First-principles data

r2SCAN meta-GGA predicts that Ta<sub>4</sub>MoS<sub>8</sub> [P6<sub>3</sub>/mmc] has a shear modulus of 72.0 GPa, an E of 174 GPa, a Poisson's ratio of 0.21, a density of 7.54 g cm⁻³, a bulk modulus B of 97.2 GPa and a universal elastic anisotropy index of 0.17.

r2SCAN meta-GGA gives MgPt6Zn5 [Immm] an intraband plasma frequency of 6.94 eV, a root mean square (RMS) electron velocity on the Fermi surface of 11.1 ×10⁵ m/s, a ρλ of 11.7 ×10⁻¹⁶ Ω m², a minimum plasma energy ħω_p of 6.14 eV, a maximum plasma energy ħω_p of 8.25 eV and an electrical resistivity times electron mean free path (ρ·λ) for transport along the best axis of 8.61 ×10⁻¹⁶ Ω m².

r2SCAN meta-GGA predicts that Li2PuAsN [I4/mcm] has an average Bader volume per Li atom of 3.5 Å^3, an average Bader volume per Pu atom of 19.6 Å^3, an average Bader volume per As atom of 34.0 Å^3 and an average Bader volume per N atom of 17.7 Å^3.

r2SCAN meta-GGA predicts that Mg<sub>8</sub>NiAg<sub>2</sub> [C2/m] has a bandwidth of hyperbolic dispersion of 0.00 eV and a mean imaginary part of the interband dielectric function from 800 to 2500 nm of 37.

r2SCAN meta-GGA predicts that Ti<sub>2</sub>Co<sub>3</sub>Al [Cmmm] has a volume per atom of 12.7 Å³/atom.

r2SCAN meta-GGA predicts that Mg<sub>2</sub>Rh<sub>2</sub>PdZn<sub>5</sub> [P4/mbm] has a σ<sub>abs</sub>/V for a small spherical nanoparticle in water at λ = 400–700 nm of 22 μm²/μm³ and a σ<sub>abs</sub>/V for a small spherical nanoparticle in water at λ = 700–1350 nm of 5.8 μm²/μm³.

r2SCAN+rVV10 predicts that the 119Sn Mössbauer spectrum of CaSn<sub>2</sub>Te<sub>4</sub> [Cmcm] has a δ(Sn) relative to CaSnO<sub>3</sub> or SnO<sub>2</sub> of 3.10 mm/s, a quadrupole splitting ΔE<sub>Q</sub> of Sn of 0.97 mm/s, an EFG V<sub>zz</sub> (Sn) of -11.7 ×10²¹ V/m² and an asymmetry parameter η of the Sn EFG tensor of 0.06.

r2SCAN meta-GGA gives ScCoGa [C2/m] a scandium 3d occupation number per atom of 1.8, a Sc 3d-band center vs. E<sub>F</sub> (occupied states) of -1.95 eV, a cobalt 3d occupation number per atom of 7.9, a Co 3d-band center vs. E<sub>F</sub> (occupied states) of -2.07 eV, a gallium 4s occupation number per atom of 1.2 and a Ga 4s-band center vs. E<sub>F</sub> (occupied states) of -6.80 eV.

r2SCAN shifted to the HSE06 gap predicts that RbYF4 [Cmcm] has an index of refraction along a at a wavelength of 589 nm of 1.40, an index of refraction along b at a wavelength of 589 nm of 1.42 and a refractive index along the c axis at 589 nm of 1.40.

r2SCAN meta-GGA gives MnN [P-1] a nearest-neighbour bond length d(Mn–N) of 1.93 Å.

r2SCAN meta-GGA predicts that K<sub>2</sub>Ca<sub>3</sub>Si<sub>3</sub>O<sub>10</sub> [P-1] has an E above hull of 0.0 meV atom⁻¹, a cohesion energy of 5.86 eV per atom and a density of 3.00 g cm⁻³.

r2SCAN meta-GGA predicts that Y<sub>2</sub>PtSi<sub>3</sub> [Imm2] has a bare Drude plasma energy of 3.77 eV, a lowest bare plasma energy over all polarisations of 3.45 eV, a lowest bulk plasmon energy of 15.18 eV, a fraction of incident sunlight absorbed by an opaque specimen of 47 %, a light transmittance τ<sub>v</sub> of a 10 nm layer of 28 % and a bandwidth of hyperbolic dispersion of 0.00 eV.

r2SCAN meta-GGA gives Ba<sub>4</sub>PbF<sub>10</sub> [I4/mmm] an avg. Bader charge (Ba) of 1.72 e, an avg. Bader charge (Pb) of 1.62 e and an avg. Bader charge (F) of -0.85 e.

r2SCAN+rVV10 gives Rb<sub>3</sub>HCl<sub>2</sub> [P-3m1] an avg. Bader charge (Rb) of 0.83 e, an avg. Bader charge (H) of -0.78 e and an avg. Bader charge (Cl) of -0.85 e.

r2SCAN+U predicts that Co5AlO8 [R-3m] has a stiffness coefficient c<sub>11</sub> of 352 GPa, a stiffness coefficient c<sub>12</sub> of 159 GPa, a stiffness coefficient c<sub>13</sub> of 132 GPa, a stiffness coefficient c<sub>33</sub> of 373 GPa, a stiffness coefficient c<sub>44</sub> of 83.5 GPa and a stiffness coefficient c<sub>14</sub> of 27.3 GPa.

r2SCAN meta-GGA gives Mg<sub>5</sub>Rh<sub>4</sub>Ga<sub>2</sub> [P-1] a bandwidth of hyperbolic dispersion of 0.00 eV and a mean imaginary part of the interband dielectric function from 800 to 2500 nm of 24.

r2SCAN meta-GGA predicts that La<sub>2</sub>NiAu<sub>3</sub>Ga<sub>4</sub> [P-4m2] has a density of states at the Fermi energy including spin-orbit interaction of 0.54 per eV per atom.

r2SCAN meta-GGA gives Ni<sub>4</sub>BP [P4/mmm] a bare Drude plasma energy of 5.77 eV, a lowest bare plasma energy over all polarisations of 5.24 eV, a lowest bulk plasmon energy of 19.27 eV, a plasmonic figure of merit −ε′/ε″ at 633 nm of 0.29, a fraction of incident sunlight absorbed by an opaque specimen of 37 % and a light transmittance τ<sub>v</sub> of a 10 nm layer of 31 %.

r2SCAN meta-GGA predicts that La<sub>2</sub>SiO<sub>4</sub>Te [Pbcm] has an avg. Bader charge (La) of 2.10 e, an avg. Bader charge (Si) of 3.29 e, an avg. Bader charge (O) of -1.58 e and an avg. Bader charge (Te) of -1.16 e.

r2SCAN+rVV10 shifted to the HSE06 gap predicts that Ba2MnHfTe5 [Cmc21] has a long-wavelength limit of the optical refractive index n<sub>∞</sub> of 2.93, a high-frequency relative permittivity of 8.57, a n at 589 nm of 3.51, a Δn (long-wavelength limit) of 0.252, a Δn(589 nm) of 0.399 and a direct absorption edge (α = 1 μm⁻¹) of 1.17 eV.

r2SCAN meta-GGA predicts that Mg<sub>2</sub>Pd<sub>5</sub>As [Pbam] has a mean imaginary part of the interband dielectric function from 800 to 2500 nm of 42.

r2SCAN meta-GGA gives CaAgF<sub>6</sub> [P-1] a stiffness coefficient c<sub>45</sub> of 1.5 GPa, a stiffness coefficient c<sub>46</sub> of -1.4 GPa and a stiffness coefficient c<sub>56</sub> of -9.7 GPa.

r2SCAN meta-GGA predicts that KAg<sub>5</sub>F<sub>8</sub> [P1] has an avg. Bader charge (K) of 0.89 e, an avg. Bader charge (Ag) of 0.96 e and an avg. Bader charge (F) of -0.71 e.

r2SCAN meta-GGA predicts that Pt<sub>2</sub>Ge [Pnma] has a maximum ρλ over the transport axes of 21.6 ×10⁻¹⁶ Ω m².